Simulation summary

compound	space group	system	functional	magnetic moment [Bohr magnetons per atom]
rhombohedral VCl₃	R3̄, no. 148	-	PBE+D3(BJ)	0.50
tetragonal CrMn₂Sr₅O₁₀	I4/mmm, no. 139	-	PBE+U	0.16
rhombohedral SbFeO₃	R3c, no. 161	magnetic ordering: ferromagnetic	r2SCAN	0.92
hexagonal TiHfN₂	P6̄m2, no. 187	-	LDA	0.00
AlCo	Pm-3m	on the lattice of TiCo	PBE	0.00
Ni2InSb3O8	Ama2	-	PBE+U	0.00
orthorhombic Ir₃Pt₂CoFe₂	Pmm2, no. 25	under biaxial strain of -2% in the (010) plane	PBEsol	0.90
cubic Nb₂Mn₂O₇	Fd3̄m, no. 227	-	r2SCAN	0.00